Computed values

LaMg4Ru (Pmma); r2SCAN; reflectance (450 nm): 56 %; reflectance (550 nm): 57 %; reflectance (633 nm): 57 %; reflectance (650 nm): 57 %